Calculated properties

| Compound | Symmetry | Case | Method | Remark | Surface energy [J/m2] |
|---|---|---|---|---|---|
| orthorhombic Ti₃Ta (100) surface | Imm2 | film thickness 4.2 Å | EAM (force field) | - | 1.7 |
| tetragonal Fe₃CoNi (110) surface | P4mm | film thickness 3.5 Å | HISS | doubtful: it includes the strain energy of another functional's geometry | 1.5 |
| rhombohedral Hf₃N (101̄0) surface | R3̄c | film thickness 8.0 Å | DFT-PBEsol | - | 2.4 |
| orthorhombic PdAg₅ (100) surface | Cmmm | film thickness 4.0 Å | PET-OMat-S (machine-learned potential) | - | 0.9 |
| Heusler ScCu2Ga | Fm-3m | (110) surface, 10.8 Å film | PET-OMAD-S (machine-learned potential) | - | 1.4 |
| orthorhombic TiWSi (100) surface | Pnma | film thickness 10.0 Å | r²SCAN+SOC | - | 3.3 |
| hexagonal BaCaS₂ (112̄0) surface | P6₃/mmc | film thickness 8.3 Å | DFT (r2SCAN) | - | 0.7 |
| rhombohedral MgNi₂In₄ (112̄0) surface | R3̄m | film thickness 10.7 Å | hybrid DFT (HSE06) | doubtful: it includes the strain energy of another functional's geometry | 0.9 |
| tetragonal cadmium(II) selenide (CdSe) | P4₂/mnm | (001) surface, film thickness 6.5 Å | DFT-PBEsol | - | 0.4 |
| tetragonal RhCu (110) surface | I4₁/amd | film thickness 11.7 Å | hybrid DFT (HSE06) | doubtful: it includes the strain energy of another functional's geometry | 2.0 |
| cubic Co₄GaSe₈ (001) surface | F4̄3m | film thickness 5.0 Å | hybrid DFT (HSE06) | doubtful: it includes the strain energy of another functional's geometry | 0.7 |
| orthorhombic ZrCuGaSe₃ (010) surface | Cmcm | film thickness 13.4 Å | DFT-PBEsol | - | 0.2 |
| tetragonal CaMg₂Cu₂ (100) surface | I4/mmm | film thickness 8.3 Å | OFR2 | doubtful: it includes the strain energy of another functional's geometry | 0.9 |
| orthorhombic strontium carbonate (SrCO₃) | Ama2 | (110) surface, film thickness 5.4 Å | DFT (LDA) | doubtful: it includes the strain energy of another functional's geometry | 0.6 |
| tetragonal SrIrBN (100) surface | P4/nmm | film thickness 13.1 Å | r²SCAN+SOC | doubtful: it includes the strain energy of another functional's geometry | 1.6 |
| trigonal Sc₃HfC₂Sb₂ (112̄0) surface | P3m1 | film thickness 8.4 Å | DFT (r2SCAN) | - | 1.5 |
| tetragonal CaHf₂Ir₂ (100) surface | I4/mmm | film thickness 8.8 Å | r²SCAN+SOC | - | 1.7 |
| rhombohedral dibarium nitride (Ba₂N) | R3̄m | (101̄1) surface, film thickness 16.8 Å | r²SCAN+D3(BJ) | doubtful: it includes the strain energy of another functional's geometry | 0.4 |
| monoclinic PbSnSTe (010) surface | Cm | film thickness 6.4 Å | DFT (r2SCAN) | - | 0.4 |
| trigonal Zr₄CSb₂As (112̄0) surface | P3̄m1 | film thickness 7.2 Å | hybrid DFT (HSE06) | doubtful: it includes the strain energy of another functional's geometry | 1.5 |
| tetragonal Si₄CGe₃ (100) surface | I4̄2m | film thickness 13.1 Å | DFT-PBEsol | - | 1.4 |
| tetragonal CuSn₄ (100) surface | P4/nbm | film thickness 12.6 Å | MS0 | doubtful: it includes the strain energy of another functional's geometry | 0.7 |
| trigonal MgBe₂N₂ (101̄1) surface | P3̄m1 | film thickness 13.6 Å | hybrid DFT (HSE06) | - | 1.2 |
| orthorhombic Ag₂PdO₂ (010) surface | Immm | film thickness 9.0 Å | LAK | doubtful: it includes the strain energy of another functional's geometry | 0.8 |